Simulation summary

A neutral Ba vacancy in Ba2AuO2Cl in R-3m (42-atom cell) was studied in r²SCAN, where its M_tot per cell equals 2 Bohr magnetons and its highest spin moment of any atom equals 0.250 Bohr magnetons. P-site Sn (site 2 of 2) in CoBaP2O7 in No. 2 (on 1 of 8 sublattice sites) was studied in r²SCAN, where its M_tot per cell equals 13 Bohr magnetons and its highest spin moment of any atom equals 2.766 Bohr magnetons. Ni substituting for Fe (site 1 of 2) in Rb4K2Fe2O5 in Cm (1 in 4) was studied in GGA-PBEsol, where its M_tot per cell equals 2 Bohr magnetons and its highest spin moment of any atom equals 2.970 Bohr magnetons. Co substituting for Nb in LiNbO2 in P63/mmc (25% Co) was studied in r²SCAN+rVV10 (remark: doubtful: the moment doesn't fit the electron count, so bands are partly filled on this k-mesh), where its M_tot per cell equals 3.722 Bohr magnetons and its highest spin moment of any atom equals 2.886 Bohr magnetons. Within GGA-PBEsol, a neutral O-site vacancy (5-fold site) in SnCoAc2O6 in No. 12 (supercell of 30 atoms) (remark: not the ground state) is found to have a M_tot per cell of 9 Bohr magnetons and a highest spin moment of any atom of 2.477 Bohr magnetons. Te-site I (next to 1 Ag, 1 In and 2 Mn) in InMnAgTe3 in No. 1 (on 1 of 18 sublattice sites) was studied in DFT-LDA (remark: doubtful: the moment doesn't fit the electron count, so bands are partly filled on this k-mesh), where its M_tot per cell equals 0.873 Bohr magnetons and its highest spin moment of any atom equals 4.624 Bohr magnetons. A neutral Gd vacancy in GdInO3 in Pnma (40-atom cell) was studied in PBEsol+SOC (remark: doubtful), where its M_tot per cell equals 47.78 Bohr magnetons, its highest spin moment of any atom equals 6.743 Bohr magnetons and its maximum on-site orbital magnetic moment (absolute value) equals 0.013 Bohr magnetons. Within r²SCAN, Cs-site Sr (10-fold site) in MnCs3F7 in No. 127 (on 1 of 12 sublattice sites) is found to have a M_tot per cell of 13 Bohr magnetons and a highest spin moment of any atom of 3.020 Bohr magnetons. Within r²SCAN, Bi substituting for S in Rb2Pt3S4 in Fmmm (1 in 16) is found to have a M_tot per cell of 1 Bohr magnetons and a highest spin moment of any atom of 0.155 Bohr magnetons. Ta-site Mn in trirutile-type Ta2NiO6 (on 1 of 8 sublattice sites) was studied in GGA-PBEsol (remark: doubtful), where its M_tot per cell equals 10.01 Bohr magnetons. A neutral Li-site vacancy (site 4 of 6) in TaLi3O4 in No. 13 (supercell of 48 atoms) was studied in vdW-DF, where its M_tot per cell equals 1 Bohr magnetons and its highest spin moment of any atom equals 0.341 Bohr magnetons. Bi-site Ti (site 2 of 3) in InBi3Se6 in No. 8 (on 1 of 9 sublattice sites) was studied in r²SCAN+D3(BJ), where its M_tot per cell equals 1 Bohr magnetons and its highest spin moment of any atom equals 0.905 Bohr magnetons.